{"formula": "bare Si0.5Ge0.5(001)-2×1 surface, epitaxially strained to silicon (−2.0%)", "case": "reaction AsH3(g) → AsH2* + H* (dissociative adsorption; AsH2 goes to the Si atom and H to the Ge atom) at the two atoms of one dimer (bare Si and bare Ge), 2.36 nm² supercell", "xc": "transition-state theory on r2SCAN+rVV10", "remark": "this method missed its lab check on barriers; one random arrangement of the alloy", "log10 of the rate of crossing the barrier in s⁻¹ (from the gas at 1 Torr, per free site, 400 °C)": 4.1, "log10 of the rate of crossing the barrier in s⁻¹ (from the gas at 1 Torr, per free site, 600 °C)": 3.8, "log10 of the rate of crossing the barrier in s⁻¹ (from the gas at 1 Torr, per free site, 800 °C)": 3.6, "log10 of the rate of crossing the barrier in s⁻¹ (from the gas at 1 Torr, per free site, 1000 °C)": 3.5, "log10 of the rate constant of crossing the barrier in s⁻¹ (from the adsorbed state, 400 °C)": 7.8, "log10 of the rate constant of crossing the barrier in s⁻¹ (from the adsorbed state, 600 °C)": 8.9}